Calculated properties

At the r2SCAN level, a near-interface Ga vacancy with 2 added H in an amorphous SiO$_{2}$/amorphous InGaZnO$_{4}$ stack (a-InGaZnO$_{4}$ side of interface 1, d = 2.6 Å) (remark: one site in one model; not checked against measurements) shows a binding energy (positive if bound) relative to 2 free H atoms (charge 0 before and after) of 9.12 eV. At the HSE06-D3(BJ)//r2SCAN+rVV10 level, the reaction Mo(cht)(CO)3 → Mo(cht)(CO)2* + CO (Mo(cht)(CO)3 = tricarbonyl(cycloheptatriene)molybdenum) at a full inhibitor layer of acetic acid (bound by AcOH + NH2* → C2H3O2* + NH3; 4.3 per nm²), less one molecule per cell, on amorphous Si3N4 with 4.3 NH2 and 4.3 NH per nm² (1.16 nm² cell) (remark: not checked against measurements; its edge-sharing tetrahedra may be unusually reactive; one patch of a glass that a learned potential made; the slab has a lower form) shows a transition-state energy (relative to the separated reactants) of 0.85 eV, an activation barrier (from the adsorbed state) of 1.74 eV, a shift of the transition-state energy by the inhibitor (inhibited less uninhibited surface, each at its best site) of 0.36 eV, a reaction energy (from the separated reactants to the adsorbed products) of 0.65 eV and a reaction energy (from the separated reactants to the separated products) of 0.85 eV. According to PBE0-D3(BJ), the gas-phase reaction Al(C2H5)F2 → AlHF2 + C2H4 (remark: the same calculation in ωB97M-V missed its lab check on main-group barriers) has an activation enthalpy at 298 K (one step) of 159.2 kJ/mol and an activation entropy at 298 K and 1 bar (one step) of -21 J/(mol K). According to RPBE//r2SCAN+rVV10, a neutral Bi atom on P's site in H-covered InP(001), 2×2 reconstructed (every dimer bearing a single H, lateral cell area of 1.39 nm²) (remark: r2SCAN+rVV10 missed its lab check) has a segregation energy from the ninth atomic layer to the top atomic layer (a covered site) (negative if favourable) of -0.10 eV, a segregation energy from the ninth atomic layer to the top atomic layer (a threefold site next to one anion) (negative if favourable) of -1.20 eV, a segregation energy from the ninth atomic layer to the third atomic layer (negative if favourable) of -0.57 eV, a segregation energy from the ninth atomic layer to the fifth atomic layer (negative if favourable) of -0.06 eV and a segregation energy from the ninth atomic layer to the seventh atomic layer (negative if favourable) of -0.10 eV. According to HSE06 on r2SCAN geometries, a Zn atom (neighbours O at 1.93, 1.99, 2.00 and 2.04 Å; H at 1.82 Å; nearest metal Zn at 2.86 Å; 1.82 Å from the defect) at interstitial H (charge 0; as H on metal; nearest metals Zn at 1.7 Å, Zn at 1.8 Å, Zn at 2.1 Å, Zn at 3.0 Å and Zn at 3.1 Å) in amorphous In-Zn-O with In:Zn = 1:5 (remark: a learned potential made the glass; the structure isn't a minimum in HSE06; the isotropic part lacks core polarization; this form is never the stable one in HSE06) has an isotropic ⁶⁷Zn hyperfine coupling of -55.0 MHz, a principal ⁶⁷Zn hyperfine value (smallest in size) of -41.4 MHz, a principal ⁶⁷Zn hyperfine value (middle in size) of -55.3 MHz and a principal ⁶⁷Zn hyperfine value (largest in size) of -68.2 MHz. At the r2SCAN level, one hydrogen atom introduced into the amorphous Ti$_{42}$Si$_{8}$N$_{50}$ structure (single cell, lowest-energy site, Ti neighbors at 2.06, 2.08, 2.16 and 2.27 Å, no ZPE) (remark: not checked against measurements; a learned potential made the glass) shows a solution energy at the most stable site (per atom, from H2 gas) of -0.35 eV. According to PBE0-D3(BJ) on r2SCAN+rVV10 geometries, the reaction Si-C + HF → Si-F + H-C of one molecule with one Si-C bond in a-SiBCN (8 at.% H, Si$_{28}$B$_{24}$N$_{54}$C$_{8}$H$_{10}$ supercell) (at one 1.9 Å Si–C linkage selected for a low-energy saddle point, target Si bonded to 3 N and 1 C, leaving C to 2 B and 2 Si, with Si–C–X angles of 91°, 109° and 118°) (remark: the glass is a bond-switching model; this glass's gap and easiest reactions may be those of defects) has a computed gap of the cell at Γ (before the molecule comes) of 4.30 eV. At the r2SCAN + T-matrix and Boltzmann transport level, Zn substituting for Sn in rutile SnO$_{2}$ (P4$_{2}$/mnm, no. 136) (q = -2, without phonon-carrier scattering, orientational average) (remark: this method missed its lab check on dopants that give free carriers; the defect's scattering is probably a little low; the change in the bonds probably reaches beyond the atoms calculated) shows a lattice thermal conductivity at 300 K (1e17 defects/cm³) of 47.1 W/(m K), a lattice thermal conductivity at 300 K (1e18 defects/cm³) of 47.0 W/(m K), a lattice thermal conductivity at 300 K (1e19 defects/cm³) of 46.1 W/(m K), a lattice thermal conductivity at 300 K (1e20 defects/cm³) of 39.2 W/(m K) and a lattice thermal conductivity at 300 K (1e21 defects/cm³) of 20.8 W/(m K). According to optB88-vdW//rev-vdW-DF2, the reaction MoCp(CO)2(NO)* + O* → Mo(CO)2(NO)* + cyclo[CH(O)CHCHCHCH]* on Mo(111) (remark: this method puts whole depositions too far uphill) has a reaction energy (each species adsorbed separately) of 1.26 eV. At the r2SCAN level, a Ga dangling bond (backed by two As and one O) with added H near the interface of Al2O3 on Ga-terminated GaAs(001) (0.7 Å into the GaAs from interface 1, the upper cation-terminated (001) face of GaAs against Al2O3) (remark: one site in one model; this method missed its lab check) shows a Ga-H bond length (charge state 0) of 1.573 Å, a harmonic Ga-H stretch wavenumber (charge state 0) of 1819 cm-1, an anharmonic Ga-H stretch wavenumber (charge state 0) of 1750 cm-1, a harmonic Ga-D stretch wavenumber (charge state 0) of 1296 cm-1 and an anharmonic Ga-D stretch wavenumber (charge state 0) of 1260 cm-1. According to LC-ωPBE-D3(BJ)/SMD//B3LYP-D4, the cleavage of the Si–N bond of the silicon nitride cluster model Si(NH$_{2}$)$_{2}$F-NHSiH$_{3}$ by HF in aqueous solution (4 extra explicit H2O, [etchant] = 1 M, associative pathway) (remark: this method missed its lab check; a structure keeps a stray imaginary mode; the vibrations don't confirm a saddle) has a Gibbs energy of the fifth transition state relative to the separated reactants (H transfer, 25 °C) of -29.7 kJ/mol. At the r2SCAN level, an H atom (of a hydroxyl; nearest O at 0.977 and 2.07 Å; its O has In at 2.07 Å (which has 6 O), In at 2.11 Å (6 O)) at an O vacancy holding two H (charge +2; as one H on metal and a hydroxyl; the missing O was bonded to 2 Ga and 2 Zn; nearest metals Ga at 1.8 Å, Ga at 1.9 Å, Zn at 2.6 Å, Zn at 3.4 Å and Zn at 3.6 Å) in low-density non-crystalline InGaZnO$_{4}$ (mass density 5.24 g/cm³) (remark: such values missed their lab check, which had only other elements; a learned potential made the glass; includes a lasting rearrangement of the glass) shows a quadrupole coupling C_Q of ²H of 0.258 MHz and a field-gradient asymmetry η of 0.08. According to transition-state theory on ωB97M-V//r2SCAN+rVV10, the reaction O-H* + BuCCH → O-(BuCCH·H)* (BuCCH = 1-hexyne) on amorphous Al2O3 with 7.2 OH per nm² (1.11 nm² cell, gas at 10 Pa) (remark: r2SCAN+rVV10 missed its lab check on sticking probabilities; includes a surface proton's move; one patch of a glass that a learned potential made; other bonds change too; the product can fall back, so it assumes a further step that takes 1 s; the slab has a lower form) has a log10 of the net rate per site in s⁻¹, ignoring competing reactions (150 °C) of -11.4, a log10 of the net rate per site in s⁻¹, ignoring competing reactions (250 °C) of -9.7, a log10 of the net rate per site in s⁻¹, ignoring competing reactions (350 °C) of -10.0 and a log10 of the net rate per site in s⁻¹, ignoring competing reactions (450 °C) of -10.7. At the r2SCAN-D4//ωB97X-D3(BJ) level, the gas-phase dissociative electron attachment e⁻ + Nb(O)Me2 → Nb(O)Me⁻ + CH3 (remark: not checked against measurements; a ground state's spin is unsure) shows a thermochemical threshold energy at 0 K of 1.89 eV. According to transition-state theory on optB88-vdW//r2SCAN+rVV10, the reaction Ru(tmm)(CO)3 → Ru(tmm)(CO)2* + CO (Ru(tmm)(CO)3 = tricarbonyl(trimethylenemethane)ruthenium) at a full inhibitor layer of ethanol (bound by EtOH + OH* → C2H5O* + H2O; 4.7 per nm²) on amorphous Ta2O5 with 4.7 OH per nm² (1.27 nm² cell, gas at 10 Pa) (remark: not checked against measurements; a surface atom is drawn up, over an unknown barrier; from a constrained structure, not a true saddle; one patch of a glass that a learned potential made; the slab has a lower form; with estimated vibrations) has a log10 of the rate constant of the reaction from the adsorbed state in s⁻¹ (250 °C) of -20.8. At the CCSD(T)//ωB97X-D3(BJ) level, gaseous SiMeI2 (name: diiodo(methyl)silicon) (remark: not checked against measurements) shows a vertical ionization energy of 7.78 eV, an adiabatic ionization energy of 6.95 eV, a vertical electron affinity of 1.72 eV, an adiabatic electron affinity of 2.64 eV and an anion vertical detachment energy of 3.19 eV.